Computed values

r2SCAN ΔSCF on r2SCAN+rVV10 geometries run on InGaZnO4 (amorphous, 6.9 surface OH per nm²), N atom (in C6H19N3OTa; bonded to 2 C and Ta; one of 2 alike) of the adsorbed product of the step O-Ta(NMe2)4* + H2O → O-Ta(NMe2)3(OH)* + HNMe2 (earlier: Ta(NMe2)5 binds at O-H and loses NMe2 as HNMe2), 0.86 nm⁻² coverage (remark: its lab check passed, but had no case like this; one small patch, and a learned potential made the glass; the surface is metastable, as it has a lower form; the product may have lower forms) finished: N 1s binding energy (referenced to the vacuum level of the adsorbate-free surface, calibrated to one measured line) = 402.69 eV
HSE06 ΔSCF on r2SCAN+rVV10 geometries run on adsorbate-free β-Si3N4(0001), surface N atom (bonded to 2 Si, and to W of the adsorbate; 0.2 Å below the adsorbate-free surface's top heavy atom) beside the adsorbed product of the step WF5* → WF4* + F* (earlier: WF6 dissociates at its bond to F), 0.67 nm⁻² coverage (remark: its lab check passed, but had no case like this; the surface is metastable, as it has a lower form; the product may have lower forms; less sure, as electrons probably drifted into a level that the hole pulls down) finished: N 1s binding energy (referenced to the vacuum level of the adsorbate-free surface, calibrated to one measured line) = 403.83 eV, N 1s core-level shift with respect to the substrate line = 1.17 eV
r2SCAN ΔSCF on r2SCAN+rVV10 geometries run on TaN(100) (cubic, clean, distorted), surface N atom (bonded to 4 Ta, and to Ta of the adsorbate; 0.4 Å above the adsorbate-free surface's top heavy atom) beside intact adsorbed Ta(NMe2)5, 0.65 nm⁻² coverage (remark: its lab check passed, but had no case like this; the thin slab distorts; the surface is metastable, as it has a lower form; partly dissociated, with a bond stretched by over 18%; the slab is probably too thin, so it may be 0.4 eV off) finished: N 1s binding energy (referenced to the Fermi level, calibrated to one measured line) = 397.83 eV, N 1s core-level shift with respect to the substrate line = -0.60 eV, initial-state contribution to the substrate-referenced nitrogen 1s binding-energy shift = -0.66 eV, N 1s core-level shift from the substrate line (final-state part only) = 0.06 eV
RPBE ΔSCF on r2SCAN+rVV10 geometries run on bare Ru(0001), N atom (bonded to H and 2 C, and to Ru of the surface) of intact adsorbed HNEtMe, coverage 0.99 per nm² (remark: its lab check passed, but had no case like this) finished: N 1s binding energy (referenced to the Fermi level, calibrated to one measured line) = 399.74 eV
RPBE ΔSCF on r2SCAN+rVV10 geometries run on clean Ir(111), N atom (bonded to 2 C and Al, and to Ir of the surface; one of 2 alike) of intact adsorbed Al(NMe2)3, 0.98 nm⁻² coverage (remark: its lab check passed, but had no case like this) finished: N 1s binding energy (referenced to the Fermi level, calibrated to one measured line) = 398.34 eV
HSE06 ΔSCF on r2SCAN+rVV10 geometries run on hydroxylated cubic bixbyite In2O3(111) (3.4 bridging OH/nm²), N atom (in C4H12NSi; bonded to 2 C and Si, and to In of the surface) of the adsorbed product of the step O-H* + SiH2(NEt2)2 → O-SiH2(NEt2)* + HNEt2, 0.56 nm⁻² coverage (remark: its lab check passed, but had no case like this; the product may have lower forms) finished: N 1s binding energy (referenced to the vacuum level of the adsorbate-free surface, calibrated to one measured line) = 403.14 eV
HSE06 ΔSCF run on (001) silicon with HfO2 over an interlayer of SiO2, added N atom (bonded to 2 H at 1.00 to 1.01 Å and 1 Si at 1.71 Å; 0.3 Å into the amorphous SiO2 from the Si/SiO2 interface at the channel's upper face) at a Si dangling bond (backed by two Si and one O) with added NH2 (charge 0; 0.2 Å into the amorphous SiO2 from the Si/SiO2 interface at the channel's upper face) in a stack (remark: atoms' shifts narrowly missed their lab check; one small model of the interface) finished: N 1s BE (vs. Si VBM, calibrated to one measured peak) = 397.45 eV
r2SCAN ΔSCF on r2SCAN+rVV10 geometries run on bare AlN(10-10), N atom (in C2H6N; bonded to 2 C, and to Al of the surface) of reacted Sn(NMe2)4 (split into C4H12N2Sn (on Al and N), C2H6N (on Al and N) and C2H6N (on Al)), coverage 0.59 per nm² (remark: its lab check passed, but had no case like this; other products may be lower) finished: N 1s binding energy (referenced to the vacuum level of the adsorbate-free surface, calibrated to one measured line) = 402.65 eV, N 1s core-level shift with respect to the substrate line = 1.54 eV, initial-state contribution to the substrate-referenced nitrogen 1s binding-energy shift = 1.09 eV, N 1s core-level shift from the substrate line (final-state part only) = 0.45 eV